Calculated properties

We ran WC on PtBaO₃ (P6₃/mmc) and found that its mean electron mass is 0.90 electron masses.
We ran HSE06 on Hf₃CrSc₃N₈ (R-3m) (remark: doubtful: it includes the strain energy of another functional's geometry) and found that its energy of formation is -1.74 eV per atom.
When Ag2ZnAsSeS3 (Cc) is calculated with r²SCAN, the density is 4.768 g/cm³, the mean distance to the nearest neighbour is 2.343 Å, the lattice constant a is 11.09 Å, the lattice constant b is 8.481 Å, the lattice constant c is 7.865 Å and the β of the conventional cell is 90.19 °.
We ran TPSS on Hf₂PbSrO₆ (Pmma) (Pmma order with 67% unlike pairs) (remark: doubtful) and found that its mean electron mass is 0.81 electron masses.
We ran HSE06 on In6TaVO8 (Pmm2) and found that its calculated band gap is 1.90 eV.
When Sn₆AuAg₂Ni₃Pd₃ (R3) is calculated with HSEsol, the density of states within about 0.4 eV of the Fermi level is 0.264 states/eV per atom.
When Ni₁₄PtFe (Amm2) (-1.5% biaxial strain in the (100) plane) is calculated with HSE06, the net moment is 0.93 μB per atom.
When Nb₄Zr (C2/m) is calculated with GGA-PBEsol, the volume is 18.3 Å³ per atom.
We ran r²SCAN on IrCaSr₂Se₆ (P2₁/c) and found that its volume is 26.8 Å³ per atom.
When IrRuGa₂ (Fm-3m) is calculated with GW (G₀W₀@PBE) (remark: doubtful), the mean Fermi velocity is 6.481 10⁵ m/s.
When Sn3Mo2SSe9 (P3m1) is calculated with rev-vdW-DF2, the density of states within about 0.4 eV of the Fermi level is 0.409 states/eV per atom.
We ran r²SCAN on Ti3Ga (I4/mmm) (+3% biaxial strain in the (001) plane) and found that its density of states within about 0.2 eV of the Fermi level is 0.901 states/eV per atom, its mean Fermi velocity is 2.410 10⁵ m/s, its energy relative to the unstrained cell is 17.08 meV/atom and its mean in-plane stress, positive in tension is 5.706 GPa.